Computed values

compound; system; theory; remark; electron affinity χ [eV]
moly disulfide (MoS2); free-standing 2D crystal, parallel-stacked bilayer, S on top of S; LDA; -; 4.20
BiSbSe3; sheet; PBE+D3(BJ); doubtful; 4.89
ordered In0.5Ga0.5S; free-standing 2D crystal, parallel-stacked bilayer, S on top of Ga; HSE06+D3(BJ); doubtful; 3.93
ZrSSe; free-standing 2D crystal, bilayer, 180° twist, Se on top of S; r2SCAN; doubtful; 5.21